Simulation summary

* tetragonal La₂Rh₃AlSi₄ in P4̄m2, no. 115, neutral vacancy on the rhodium sublattice (5-fold site), calculated in a cell of 30 atoms: r²SCAN average outward relaxation of the first-neighbor shell around the defect -0.079 Å, greatest distance moved by any host atom 0.419 Å
* tetragonal La₅Ga₂Sn in I4/mcm, no. 140, neutral gallium-on-lanthanum antisite defect (6-fold site), calculated in a cell of 32 atoms: r²SCAN average outward relaxation of the first-neighbor shell around the defect 0.035 Å, greatest distance moved by any host atom 0.779 Å
* RuNbO4 in R-3m, neutral Nb-on-Ru antisite, 24-atom cell: r²SCAN average outward relaxation of the first-neighbor shell around the defect 0.001 Å, greatest distance moved by any host atom 0.038 Å
* trigonal ZrPd₂P₂ in P3̄m1, no. 164, neutral phosphorus-on-palladium antisite defect, calculated in a cell of 30 atoms: r²SCAN average outward relaxation of the first-neighbor shell around the defect -0.118 Å, greatest distance moved by any host atom 0.151 Å
* triclinic Sc₃PTe in P1̄, no. 2, neutral vacancy on the scandium sublattice (site 1 of 3), calculated in a cell of 30 atoms: r²SCAN average outward relaxation of the first-neighbor shell around the defect 0.092 Å, greatest distance moved by any host atom 0.192 Å
* trigonal Zr₃Co₂PdAl₃ in P31m, no. 157, neutral vacancy on the zirconium sublattice, calculated in a cell of 27 atoms: r²SCAN average outward relaxation of the first-neighbor shell around the defect -0.072 Å, greatest distance moved by any host atom 0.662 Å
* tetragonal Ti₂ZnSb₃ in P4̄m2, no. 115, neutral vacancy on the titanium sublattice, calculated in a cell of 24 atoms: r²SCAN average outward relaxation of the first-neighbor shell around the defect 0.026 Å, greatest distance moved by any host atom 0.188 Å
* RuCo2Cu in P4/mmm, neutral Cu vacancy, 32-atom cell: r²SCAN average outward relaxation of the first-neighbor shell around the defect -0.032 Å, greatest distance moved by any host atom 0.064 Å
* cubic Fe₁₂PtPd₃ in Im3̄m, no. 229, neutral palladium-on-iron antisite defect, calculated in a cell of 32 atoms: GGA-PBEsol average outward relaxation of the first-neighbor shell around the defect 0.026 Å, greatest distance moved by any host atom 0.045 Å
* triclinic In₄GaAl₃Sb₈ in P1, no. 1, neutral vacancy on the indium sublattice (site 3 of 4), calculated in a cell of 32 atoms: GGA-PBEsol average outward relaxation of the first-neighbor shell around the defect -0.477 Å, greatest distance moved by any host atom 0.586 Å
* Sc2Rh5AlB2 in P4/mbm, neutral Rh vacancy (4-fold site), 40-atom cell: r²SCAN average outward relaxation of the first-neighbor shell around the defect -0.057 Å, greatest distance moved by any host atom 0.091 Å
* PbBi2SnO6 in R-3, neutral Sn-on-Bi antisite, 40-atom cell: r²SCAN average outward relaxation of the first-neighbor shell around the defect -0.340 Å, greatest distance moved by any host atom 0.921 Å
* cubic IrCu₇ in Fm3̄m, no. 225, neutral vacancy on the iridium sublattice, calculated in a cell of 32 atoms: r²SCAN average outward relaxation of the first-neighbor shell around the defect -0.045 Å, greatest distance moved by any host atom 0.045 Å
* Cs2GeBr6 in Fm-3m, neutral Br-on-Ge antisite, 36-atom cell: r²SCAN average outward relaxation of the first-neighbor shell around the defect 0.235 Å, greatest distance moved by any host atom 0.571 Å
* In3PAsSb in P-4m2, neutral P vacancy (site 1 of 2), 24-atom cell: r²SCAN average outward relaxation of the first-neighbor shell around the defect -0.072 Å, greatest distance moved by any host atom 1.002 Å
* tetragonal Rb₅AuO₂Po in P4/mmm, no. 123, neutral vacancy on the oxygen sublattice, calculated in a cell of 36 atoms: HSE (remark: doubtful: a label or description may not fit the structure that was computed) average outward relaxation of the first-neighbor shell around the defect -0.122 Å
* monoclinic Sn₃GeSi₁₂ in Cm, no. 8, neutral tin-on-silicon antisite defect (site 5 of 12), calculated in a cell of 32 atoms: r²SCAN average outward relaxation of the first-neighbor shell around the defect 0.168 Å, greatest distance moved by any host atom 0.187 Å
* orthorhombic Sc₆Ru₅Ge in Immm, no. 71, neutral scandium-on-ruthenium antisite defect (site 2 of 3), calculated in a cell of 24 atoms: r²SCAN average outward relaxation of the first-neighbor shell around the defect 0.135 Å, greatest distance moved by any host atom 0.166 Å
* orthorhombic Cd₅ZnSTe₅ in Pmm2, no. 25, neutral vacancy on the tellurium sublattice (site 2 of 5), calculated in a cell of 24 atoms: r²SCAN average outward relaxation of the first-neighbor shell around the defect -0.385 Å, greatest distance moved by any host atom 1.054 Å
* rhombohedral BaCaSbBr in R3̄m, no. 166, neutral vacancy on the bromine sublattice, calculated in a cell of 32 atoms: r²SCAN average outward relaxation of the first-neighbor shell around the defect 0.144 Å, greatest distance moved by any host atom 0.266 Å
* rhombohedral Sc₂HfFe₉ in R3̄m, no. 166, neutral iron-on-scandium antisite defect, calculated in a cell of 36 atoms: GGA-PBEsol average outward relaxation of the first-neighbor shell around the defect -0.041 Å, greatest distance moved by any host atom 0.070 Å
* Cd3ZnSe3Te in Pmm2, neutral Cd vacancy (site 3 of 3), 32-atom cell: r²SCAN average outward relaxation of the first-neighbor shell around the defect -0.168 Å, greatest distance moved by any host atom 0.231 Å
* Sr2Rh4Ga3Sn in P-4m2, neutral Sn-on-Ga antisite (4-fold site), 30-atom cell: r²SCAN average outward relaxation of the first-neighbor shell around the defect 0.086 Å, greatest distance moved by any host atom 0.093 Å
* cubic PdSnS in P2₁3, no. 198, neutral vacancy on the sulfur sublattice, calculated in a cell of 24 atoms: r²SCAN average outward relaxation of the first-neighbor shell around the defect 0.075 Å, greatest distance moved by any host atom 0.210 Å
* Ga7P3As4 in R3m, neutral As-on-Ga antisite (site 1 of 7), 42-atom cell: r²SCAN average outward relaxation of the first-neighbor shell around the defect 0.141 Å, greatest distance moved by any host atom 0.229 Å
* monoclinic Zr₃Ir₂NiZn₂Ga in Cm, no. 8, neutral gallium-on-iridium antisite defect, calculated in a cell of 27 atoms: r²SCAN average outward relaxation of the first-neighbor shell around the defect 0.038 Å, greatest distance moved by any host atom 0.086 Å
* tetragonal Sr₂ZnGa₄Al₃ in P4̄m2, no. 115, neutral vacancy on the gallium sublattice (site 1 of 3), calculated in a cell of 30 atoms: r²SCAN average outward relaxation of the first-neighbor shell around the defect -0.100 Å, greatest distance moved by any host atom 0.107 Å
* tetragonal La₂AgAl₇ in P4mm, no. 99, neutral vacancy on the lanthanum sublattice (next to 16 Al), calculated in a cell of 40 atoms: r²SCAN average outward relaxation of the first-neighbor shell around the defect -0.023 Å, greatest distance moved by any host atom 0.065 Å
* cubic Hf₂MoPd in Fm3̄m, no. 225, neutral palladium-on-molybdenum antisite defect, calculated in a cell of 32 atoms: r²SCAN average outward relaxation of the first-neighbor shell around the defect 0.030 Å, greatest distance moved by any host atom 0.030 Å
* tetragonal Hf₂Zr₂TiN₅ in I4mm, no. 107, neutral zirconium-on-hafnium antisite defect (site 1 of 2), calculated in a cell of 50 atoms: r²SCAN average outward relaxation of the first-neighbor shell around the defect 0.044 Å, greatest distance moved by any host atom 0.055 Å
* trigonal In₂GaAlAs₄ in P3m1, no. 156, neutral vacancy on the indium sublattice (site 2 of 2), calculated in a cell of 32 atoms: GGA-PBEsol average outward relaxation of the first-neighbor shell around the defect -0.389 Å, greatest distance moved by any host atom 0.395 Å
* orthorhombic Ga₄As₃Sb in Pmm2, no. 25, neutral vacancy on the arsenic sublattice (site 2 of 2), calculated in a cell of 32 atoms: r²SCAN average outward relaxation of the first-neighbor shell around the defect -0.183 Å, greatest distance moved by any host atom 0.572 Å